Calculated properties

Task: estimate the PBEsol+DMFT result for Co5B2P (space group Fmmm).
Answer: largest lasting moment of a d shell in the paramagnet 0.338 μB and largest instantaneous moment of a d shell 1.457 μB

Q: What does vdW-DF-cx give for Ag substituting for Cu in MgCuO2 (space group Cmme) (1 in 8) (remark: doubtful: it includes the strain energy of another functional's geometry)?
A: The substitution energy is 1.27 eV.